Calculated properties

Task: estimate the r²SCAN+D3(BJ)-ATM result for the (010) surface of In5AsSb4 (Cm) (6.8 Å film) (remark: doubtful: it includes the strain energy of another functional's geometry).
Answer: surface energy σ 0.57 J/m2